Computed values

oxygen on a monolayer of Pt on Ir(111), after 100 L of O2 at 300 K by BEEF-vdW (VASP) => adsorption energy of the last O atoms added -0.546 eV, average O adsorption energy -0.474 eV
oxygen on Rh_ML/Pt(111) exposed to 1000 L O2 at 250 K by r2SCAN (VASP) => adsorption energy of the last O atoms added -1.77 eV, average O adsorption energy -2.23 eV
oxygen on W(110), after 10 L of O2 at 450 K by PET-MAD (a learned potential) => adsorption energy of the last O atoms added -4.42 eV, average O adsorption energy -4.79 eV
O/Ir(111) system after a total O2 exposure of 1 L at T = 400 K by PET-MAD (a learned potential) => adsorption energy of the last O atoms added -2.59 eV, average O adsorption energy -2.76 eV
O/Ru(0001) (ε = +2%, 300 L O2 dosed at 600 K) by the mean of r2SCAN and BEEF-vdW => adsorption energy of the last O atoms added -1.63 eV, average O adsorption energy -2.37 eV
oxygen on V(110), after 1000 L of O2 at 600 K by PET-MAD (a learned potential) => adsorption energy of the last O atoms added -3.83 eV, average O adsorption energy -5.48 eV
O/Mo(110) system after a total O2 exposure of 300 L at T = 600 K by PET-MAD (a learned potential) => adsorption energy of the last O atoms added -4.18 eV, average O adsorption energy -4.62 eV
O/Zr(0001) system after a total O2 exposure of 1 L at T = 600 K by PET-MAD (a learned potential) => adsorption energy of the last O atoms added -7.05 eV, average O adsorption energy -7.13 eV
O/Ti(0001) system after a total O2 exposure of 10 L at T = 450 K by BEEF-vdW (VASP) => adsorption energy of the last O atoms added -4.98 eV, average O adsorption energy -5.53 eV
oxygen on Pd_ML/Au(111) exposed to 1 L O2 at 600 K by PET-MAD (a learned potential) => adsorption energy of the last O atoms added -2.44 eV, average O adsorption energy -2.40 eV
oxygen on Pt_ML/Ru(0001) exposed to 300 L O2 at 600 K by BEEF-vdW (VASP) => adsorption energy of the last O atoms added -0.305 eV, average O adsorption energy -0.247 eV
oxygen on Pt(111), after 1000 L of O2 at 350 K by the mean of r2SCAN and BEEF-vdW (remark: a saddle wasn't confirmed) => adsorption energy of the last O atoms added -1.08 eV, average O adsorption energy -1.07 eV
O/Ag(111) system after a total O2 exposure of 3 L at T = 350 K by PET-MAD (a learned potential) => adsorption energy of the last O atoms added -1.42 eV, average O adsorption energy -1.46 eV
oxygen on Ru_ML/Re(0001) exposed to 30 L O2 at 400 K by PET-MAD (a learned potential) => adsorption energy of the last O atoms added -1.97 eV, average O adsorption energy -3.07 eV
oxygen on a monolayer of Rh on Ir(111), after 10 L of O2 at 450 K by PET-MAD (a learned potential) => adsorption energy of the last O atoms added -2.04 eV, average O adsorption energy -2.52 eV
O/Au(111) system after a total O2 exposure of 3 L at T = 350 K by PET-MAD (a learned potential) => adsorption energy of the last O atoms added -0.804 eV, average O adsorption energy -0.861 eV